crystal & space group & case & functional & remark & result \\
\hline
ordered In$_{0.875}$Ga$_{0.125}$Se$_{0.5}$S$_{0.5}$ & P1 & neutral In-site vacancy (site 2 of 7), calculated in a cell of 32 atoms & OFR2 & doubtful & total spin moment m$_{s}$ of the cell 0.339 μB; maximum site-projected spin moment 0.070 μB \\
AgZn$_{2}$GaO$_{4}$ & I$\bar{4}$2m & Co substituting for Ag, 1 out of 4 & SCAN+rVV10 & doubtful: the moment doesn't fit the electron count, so bands are partly filled on this k-mesh & total spin moment m$_{s}$ of the cell 2.941 μB; maximum site-projected spin moment 2.641 μB \\
wurtz-stannite MgCu$_{2}$SiS$_{4}$ & - & Cr substituting for Cu, 1 out of 8 & r2SCAN+rVV10 & - & total spin moment m$_{s}$ of the cell 5 μB; maximum site-projected spin moment 3.913 μB \\
YS$_{2}$ & C2/m & Zr substituting for Y, 1 out of 8 & r2SCAN & - & total spin moment m$_{s}$ of the cell 1 μB; maximum site-projected spin moment 0.471 μB \\
CoCuAl & F-43m & Zn substituting for Cu, 1 in 8 & PBEsol & doubtful & total spin moment m$_{s}$ of the cell 0.546 μB; maximum site-projected spin moment 0.404 μB \\
K3YV2O8 & P-3m1 & Cl substituting for O (2-fold site), 12.5% Cl & BLYP & - & total spin moment m$_{s}$ of the cell 1 μB; maximum site-projected spin moment 0.874 μB \\
Ba3Mn2WO9 & P-3m1 & Pt substituting for Mn, 1 in 4 & r2SCAN+rVV10 & - & total spin moment m$_{s}$ of the cell 13 μB; maximum site-projected spin moment 4.026 μB \\
CuBS2 & I-42d & Zr substituting for Cu, 1 in 10 & r2SCAN+D3(BJ) & doubtful: the moment doesn't fit the electron count, so bands are partly filled on this k-mesh & total spin moment m$_{s}$ of the cell 2.56 μB; maximum site-projected spin moment 0.948 μB \\
YSc$_{4}$InN$_{6}$ & Pm & C substituting for N (next to 1 In, 3 Sc and 2 Y), 1 out of 12 & mBEEF & doubtful: the moment doesn't fit the electron count, so bands are partly filled on this k-mesh & total spin moment m$_{s}$ of the cell 0.684 μB; maximum site-projected spin moment 0.180 μB \\
ZnIn$_{2}$VO$_{6}$ & P1 & neutral vanadium on the In site (site 1 of 2), calculated in a cell of 30 atoms & r2SCAN+D3(BJ)-ATM & - & total spin moment m$_{s}$ of the cell 5 μB; maximum site-projected spin moment 1.451 μB \\
HfNbV$_{2}$O$_{8}$ & Cm & Cr substituting for vanadium (6-fold site), 1 out of 6 & HSE03 & - & total spin moment m$_{s}$ of the cell 10 μB; maximum site-projected spin moment 2.536 μB \\
Ni2NdB2C & I4/mmm & neutral neodymium vacancy, 30-atom cell & r2SCAN & - & total spin moment m$_{s}$ of the cell 12.86 μB; maximum site-projected spin moment 2.685 μB \\
Co3Ir3MoW & P-6m2 & neutral cobalt vacancy, 24-atom cell & optB88-vdW & doubtful & total spin moment m$_{s}$ of the cell 2.933 μB \\
Ga$_{3}$P$_{2}$As & P6$_{3}$mc & Cd substituting for Ga (next to 1 As and 3 P), 1 out of 24 & r2SCAN & doubtful: the moment doesn't fit the electron count, so bands are partly filled on this k-mesh & total spin moment m$_{s}$ of the cell 0.552 μB; maximum site-projected spin moment 0.060 μB \\
double perovskite Cs2NaSbCl6 & #225 & neutral antimony vacancy defect, 40-atom cell & r2SCAN & doubtful: two programs disagree under PBEsol & total spin moment m$_{s}$ of the cell 1 μB \\
Ba$_{2}$P$_{7}$I & P2$_{1}$/m & S substituting for P (site 5 of 5), 1 out of 28 & r2SCAN & - & total spin moment m$_{s}$ of the cell 1 μB; maximum site-projected spin moment 0.188 μB \\
WAlO$_{4}$ & C2/m & Ir substituting for W, 1 out of 6 & r2SCAN+D3(BJ)-ATM & - & total spin moment m$_{s}$ of the cell 1 μB; maximum site-projected spin moment 0.471 μB \\
calcium titanate-type MgAl$_{2}$O$_{4}$ & - & Pd substituting for Al, 1 out of 12 & TASK & - & total spin moment m$_{s}$ of the cell 0.997 μB; maximum site-projected spin moment 0.613 μB \\
Fr$_{2}$SiCl$_{6}$ & Fm$\bar{3}$m & Se substituting for Cl, 1 out of 24 & r2SCAN & - & total spin moment m$_{s}$ of the cell 1 μB; maximum site-projected spin moment 0.514 μB \\
YTiSi$_{2}$O$_{7}$ & C2 & neutral Si-site vacancy, calculated in a cell of 33 atoms & r2SCAN & - & total spin moment m$_{s}$ of the cell 1 μB; maximum site-projected spin moment 0.584 μB \\
SrV4O10 & P-1 & Na substituting for V (site 2 of 4), 1 in 8 & SCAN+rVV10 & - & total spin moment m$_{s}$ of the cell 2 μB; maximum site-projected spin moment 0.742 μB \\
3R beta-CuCNS & R3m & Co substituting for Cu, 12.5% Co doping & SOGGA & - & total spin moment m$_{s}$ of the cell 1.999 μB; maximum site-projected spin moment 1.564 μB \\
BaSrSe2O8 & R-3 & N substituting for O (3-fold site), 1 in 32 & PBEsol & - & total spin moment m$_{s}$ of the cell 1 μB; maximum site-projected spin moment 0.596 μB \\
KLaO$_{2}$ & P6$_{3}$/mmc & Sr substituting for K, 1 out of 8 & r2SCAN & doubtful & total spin moment m$_{s}$ of the cell 0.000 μB; maximum site-projected spin moment 0.000 μB \\
SiO$_{2}$ & I$\bar{4}$2d & Li substituting for Si, 25% Li doping & r2SCAN & - & total spin moment m$_{s}$ of the cell 3 μB; maximum site-projected spin moment 0.617 μB \\
MgCdZnO$_{3}$ & C2/m & Ag substituting for Mg, 1 out of 6 & PBEsol & - & total spin moment m$_{s}$ of the cell 1 μB; maximum site-projected spin moment 0.402 μB \\
delafossite ScCuO$_{2}$ & R$\bar{3}$m & Rh substituting for Cu, 1 out of 13 & LDA & doubtful & total spin moment m$_{s}$ of the cell 0.237 μB; maximum site-projected spin moment 0.183 μB \\
ordered InTe$_{0.25}$Se$_{0.375}$S$_{0.375}$ & - & neutral Se on the In site (site 7 of 8) in a sheet, calculated in a cell of 32 atoms & vdW-DF2 & - & total spin moment m$_{s}$ of the cell 1 μB; maximum site-projected spin moment 0.393 μB \\
Sc$_{2}$I$_{3}$ & C2/m & neutral I-site vacancy (site 1 of 3), calculated in a cell of 30 atoms & LDA & - & total spin moment m$_{s}$ of the cell 1 μB; maximum site-projected spin moment 0.420 μB \\
Sr2H3B5O11 & C2 & N substituting for O (site 6 of 6), 1 in 22 & PBEsol & - & total spin moment m$_{s}$ of the cell 1 μB; maximum site-projected spin moment 0.421 μB \\
ReO$_{2}$F$_{3}$ & P2$_{1}$/c & Mo substituting for Re, 1 out of 8 & rVV10 & - & total spin moment m$_{s}$ of the cell 1 μB; maximum site-projected spin moment 0.570 μB \\
CsTiTe$_{2}$ & C2/c & neutral Cs self-interstitial, calculated in a cell of 32 atoms & CAM-B3LYP & - & total spin moment m$_{s}$ of the cell 9 μB; maximum site-projected spin moment 1.173 μB \\